Computed values

Q: What does DFT (r2SCAN) give for CrW4Nb (P4/mmm, No. 123)?
A: The real part ε1 of the complex permittivity for 633 nm light is 0.16 and the imaginary part of the dielectric constant at a wavelength of 633 nm is 26.

Q: What does DFT (r2SCAN) give for InPdBa4 (C2/c, No. 15)?
A: The net magnetization is 0.12 μB/atom.

Task: estimate the DFT (r2SCAN) result for Pd5Ni7 (C2/m, No. 12).
Answer: V/N 12.7 Å³/atom

Task: estimate the DFT (r2SCAN) result for TaRu2Pd (P4/mmm).
Answer: CIELAB lightness L* 83, a* (CIELAB colour) -1, yellowness (b*) -1 and C* value in CIELAB color space 2

Q: What does r2SCAN shifted to the HSE06 gap give for LaO(NO3) (Pmmn)?
A: The energy at which direct absorption first reaches 1 per micrometre is 4.67 eV, the calculated blueshift of the absorption onset from the bandgap is 0.45 eV, the energy at which direct absorption first reaches 10 per micrometre is 4.80 eV, the absorption coefficient at 589 nm from direct transitions is 0.00 per μm and the ideal solar cell efficiency η (thickness L = 0.5 μm, direct absorption) is 0.0 %.

Task: estimate the DFT (r2SCAN) result for Al5Pd4Nb (P4/mmm, No. 123).
Answer: volume-normalized absorption cross section of a small nanosphere in water (400–700 nm) 24 μm²/μm³ and volume-normalized absorption cross section of a small nanosphere in water (700–1350 nm) 4.9 μm²/μm³

Task: estimate the DFT (r2SCAN) result for CuRh5Sc6 (Immm, No. 71).
Answer: Bader partial charge averaged over Sc sites 1.56 e, Bader partial charge averaged over Rh sites -1.67 e and Bader partial charge averaged over Cu sites -1.02 e

Task: estimate the r2SCAN+U result for Ca4Mn2Al2O11 (Fmmm).
Answer: V/N 10.9 Å³/atom

Q: What does DFT (r2SCAN) give for PuSr3Na2O6 (C2/m, No. 12)?
A: The Pu-projected spin moment magnitude from a calculation with spin-orbit coupling is 3.42 μ_B.

Q: What does r2SCAN+rVV10 give for NpK3Se4 (P2/c, No. 13)?
A: The calculated lowest direct bandgap is 0.77 eV and the calculated Eg (with SOC) is 0.64 eV.

Task: estimate the r2SCAN+rVV10 shifted to the HSE06 gap result for BiAgKRb (Amm2, No. 38).
Answer: calculated blueshift of the absorption onset from the bandgap 0.49 eV, energy at which direct absorption first reaches 10 per micrometre 2.12 eV, absorption coefficient at 589 nm from direct transitions 9.1 per μm and ideal solar cell efficiency η (thickness L = 0.5 μm, direct absorption) 18.3 %

Q: What does r2SCAN+rVV10 give for Gd2BaS4 (Pnma, No. 62)?
A: The largest sphere-integrated spin magnetisation is 6.96 μ_B and the energy of the lowest competing magnetic order relative to the lowest altermagnetic order is -0.9 meV per magnetic atom.

Task: estimate the DFT (r2SCAN) result for K2HAsO4·6H2O (Cc).
Answer: rate of change of the band gap with pressure 137 meV/GPa, calculated V(dE_g/dV) -3.36 eV, calculated volume deformation potential of the minimum direct band gap -3.10 eV and bulk modulus of elasticity 24.6 GPa

Q: What does r2SCAN+rVV10 give for InNi2Te3 (P-3m1, No. 164)?
A: The Ni 3d contribution to N(EF) in states per eV per Ni atom is 0.43, the In 5s contribution to N(EF) in states per eV per In atom is 0.13, the In 5p contribution to N(EF) in states per eV per In atom is 0.31, the Te 5s contribution to N(EF) in states per eV per Te atom is 0.035 and the Te 5p contribution to N(EF) in states per eV per Te atom is 0.30.

Task: estimate the r2SCAN+rVV10 result for Rb2Y2NpS6 (C2/m).
Answer: ΔHf -2.09 eV atom⁻¹

Q: What does r2SCAN shifted to the HSE06 gap give for AlLi4AsO6 (C2, No. 5)?
A: The energy at which direct absorption first reaches 1 per micrometre is 6.43 eV, the calculated blueshift of the absorption onset from the bandgap is 0.26 eV, the energy at which direct absorption first reaches 10 per micrometre is 6.72 eV, the absorption coefficient at 589 nm from direct transitions is 0.00 per μm and the ideal solar cell efficiency η (thickness L = 0.5 μm, direct absorption) is 0.0 %.